DFT-LDA run on cubic VMnNiGa (space group F-43m) (remark: doubtful: it includes the strain energy of another functional's geometry) finished: enthalpy of mixing ΔH_mix from the Fm-3m end members VMn2Ga and VNi2Ga = -91.83 meV atom⁻¹